Computed values

DFT (r2SCAN) run on KNbS5 (P21/c), (100) surface finished: surface energy = 0.10 J/m²
r2SCAN+rVV10 run on In₃AsSe₃ (R3m), (112̄0)-oriented surface finished: surface energy = 0.28 J/m²
r2SCAN+rVV10 run on Bi₂Ni₃S₂ (C2/m), (001)-oriented surface, spin-unpolarized finished: surface energy = 0.44 J/m²
r2SCAN+rVV10 run on CdSr₂P₂ (Cmc2₁), (130)-oriented surface finished: surface energy = 0.84 J/m²
r2SCAN+rVV10 run on NbAs (I4₁md), (105)-oriented surface finished: surface energy = 2.27 J/m²
r2SCAN+rVV10 run on PrNHCl (Pnma), (100)-oriented surface finished: surface energy = 0.55 J/m²
DFT (r2SCAN) run on Al₄ZnNi₂Hf (I4/mmm), (100)-oriented surface, spin-unpolarized finished: surface energy = 1.84 J/m²
DFT (r2SCAN) run on Pb₂O₃ (P2₁/c), (201̄)-oriented surface finished: surface energy = 0.51 J/m²
DFT (r2SCAN) run on Pt₈Ho₂B (Pm), (001)-oriented surface finished: surface energy = 1.38 J/m²
r2SCAN+rVV10 run on Ca3YTi4O12 (Pm), (010) surface finished: surface energy = 1.53 J/m²
r2SCAN+rVV10 run on Ag2HgSnSe3S (Cm), (010) surface finished: surface energy = 0.45 J/m²
r2SCAN+rVV10 run on fluorite ThO₂, (111)-oriented surface finished: surface energy = 1.18 J/m²
DFT (r2SCAN) run on PbB₄O₇ (Pmn2₁), (100)-oriented surface finished: surface energy = 0.90 J/m²
DFT (r2SCAN) run on Ba₂GeP₂ (P2₁/c), (110)-oriented surface finished: surface energy = 0.55 J/m²
r2SCAN+rVV10 run on CdZn4Te5 (I-4m2), (100) surface finished: surface energy = 0.42 J/m²
DFT (r2SCAN) run on CuNiSbS3 (P212121), (100) surface, no spin finished: surface energy = 0.44 J/m²
r2SCAN+rVV10 run on TaCu₂KSe₄ (Ama2), (010)-oriented surface finished: surface energy = 0.22 J/m²
DFT (r2SCAN) run on VCo4Ga3 (I4/mmm), (100) surface finished: surface energy = 1.91 J/m²
r2SCAN+D4 run on CdAs2 (P-3m1), (11-20) surface finished: surface energy = 0.34 J/m²
DFT-PBEsol run on LaCa₃Ge₂ (Pmc2₁), (010)-oriented surface finished: surface energy = 0.65 J/m²
DFT (r2SCAN) run on SnCdP₂ chalcopyrite, (213)-oriented surface (remark: may be polar) finished: surface energy = 0.83 J/m²
DFT (r2SCAN) run on ZrHf₃O₈ (P1), (111̄)-oriented surface finished: surface energy = 1.44 J/m²
DFT (r2SCAN) run on Co₂FeSc (R3̄m), (011̄5)-oriented surface finished: surface energy = 2.30 J/m²
DFT (r2SCAN) run on Au₂Y₅Si₂ (Cmce), (001)-oriented surface finished: surface energy = 1.23 J/m²